r2SCAN meta-GGA run on Fe3Ge2 (P-6m2), (11-20) surface, 5.9 Å film finished: calculated band gap = 0.00 eV